First-principles data

r2SCAN+rVV10 with PBEsol's Born charges and ε∞ predicts that CaTiO₃ (perovskite, 8 f.u.) with 1 Bi-for-Ca and 1 Li-for-Ca substitutions (lowest-energy configuration found, zero stress, space group Pm, pseudocubic axes a ≤ b ≤ c, single-domain response at 0 K and constant strain) (remark: this method missed its lab check; the perovskite cell's tilts and polarity may come from its cation order; the cell is polar, so this may be a frozen ferroelectric's response; r2SCAN+rVV10 overestimates undoped CaTiO3's permittivity) has a Tr(ε_static)/3 of 125, a static k-value in the a direction of 180, a total (electronic + ionic) dielectric constant along b of 139 and a static dielectric constant along c of 56.0.

r2SCAN+rVV10 predicts that the etch step *Zn + *OH + HBr(g) → *Zn-Br + H2O(g) (HBr turning OH into H2O; once the site has reacted with 1 HBr) on adsorbate-free wurtzite-type ZnO(101̄0) (periodic slab with a lateral area of 1.34 nm²) has a new Zn-Br bond length in the product of 2.46 Å.

r2SCAN meta-GGA gives the P impurity at a coherent Ir(111)–Ru(0001) interface (on the Ir site 3.3 Å from the interface, 1 solute atom per 0.77 nm², 1:1 surface cell match, 0° rotation, Ru strained by 0.5% and 0.5%) (remark: not checked against measurements; an idealized interface, with no sites tried inside the Ru) an energy of the segregated solute minus that of the solute on a substitutional site in bulk Ir of -0.06 eV.

HSE06 hybrid DFT predicts that a vacancy on an O site with N incorporated, near the interface of Al₂O₃ on In₀.₅Ga₀.₅As(001) with As termination (1.0 Å into amorphous Al₂O₃ from interface 1, the upper As-terminated In₀.₅Ga₀.₅As(001) face against Al₂O₃) (remark: one site in one model; a metastable level; this method missed its lab check) has a (+1/0) charge transition level above the VBM of In₀.₅Ga₀.₅As of 0.04 eV.

DD-r2SCAN predicts that a chromium dopant on a lanthanum site (CrLa) in hexagonal La₂O₃ (#164) (spin-polarized, total moment 4 μB at charge state -1 and 5 μB at charge state -2, not the lowest-energy structure but a metastable one at charge state -1) (remark: one charge is never the lowest (negative U); the spin is unsure; from an extrapolated curve; such barriers missed their lab check, and real ones can be far lower) has a classical barrier for electron capture at charge state -1 (configuration-coordinate diagram) of 0.00 eV.

r2SCAN+rVV10//rev-vdW-DF2 gives SiH₂I₂(a) → SiH₂I(a) + I(a) on Si-terminated NiSi₂(111) predosed to a coverage of 15.6 Ni atoms/nm² (simulation cell of 1.15 nm² in the surface plane) (remark: the same calculation in rev-vdW-DF2 missed its lab check on clean surfaces' barriers; it binds differently on the clean surface) an E_TS(covered) − E_TS(clean), both relative to the gas phase of -2.83 eV.

B3LYP-D4/C-PCM gives OH⁻ attack on a Hf(OH)F₂-OHf(OH)₃ cluster representing HfO₂ with Hf–O bond rupture in aqueous medium (3 additional explicit water molecules, 1 M etchant, hydrolysis) (remark: this method missed its lab check; the metal has fewer neighbors than in many solids, so may react far more easily than its film; the metal may hold too few waters; ωB97M-V's barriers on metals are below measured ones; forms with a further bridge, which can be much lower, were left out) a free-energy increase ΔG at 25 °C between the two states identified by ωB97M-V as setting the barrier of 56.7 kJ/mol.

HSE06 on r2SCAN geometries gives an O atom (bonded to 2 Ga and 1 Zn; 3.51 Å from the defect) at interstitial H (charge -1; as H on metal; nearest metals In at 1.7 Å, Ga at 1.8 Å, Ga at 2.5 Å, Zn at 3.1 Å and Ga at 3.4 Å) in In-Ga-Zn oxide (amorphous, 1:2:1 metal atomic ratio) (remark: such values missed their lab check; a learned potential made the glass; usually not the lowest form at this charge; includes a lasting rearrangement of the glass) a C_Q(¹⁷O) of 6.29 MHz.